| formula | space group | theory | result |
|---|---|---|---|
| monoclinic Ni₃NaO₆ | #8 | r2SCAN+U+rVV10 | formation energy -1.00 eV atom⁻¹ |
| LaNi2Au3Sb4 | P21/m | r2SCAN+rVV10 | magnetic moment per atom 0.00 μB per atom |
| trigonal ZrGa₂NiN₄ | #156 | DFT (r2SCAN) | formation energy -0.77 eV atom⁻¹ |
| tetragonal FeAgLaBaO₅ | #129 | r2SCAN+U | bulk modulus B0 117 GPa |
| Sb2Po2Te | R-3m | r2SCAN+D4 | mean atomic volume 34.2 Å3/atom |
| Ti6Cr6Ge3SiSb2 | P21/m | DFT (r2SCAN) | largest atomic magnetic moment 3.07 Bohr magnetons; volume magnetization μ0M 0.00 T; modulus of the electron spin polarization P(EF) 0.00 %; energy by which FM order is favored over the best competing order -199 meV per magnetic atom |
| hexagonal Ir₂Fe₃Y | #191 | DFT (r2SCAN) | mean atomic volume 16.4 Å3/atom |
| ZnGa2SiO6 | Imma | DFT (r2SCAN) | theoretical density 5.45 g/cm³; formation energy ΔEcp relative to the most competing phases 53 meV per atom; cohesion energy 5.15 eV atom⁻¹ |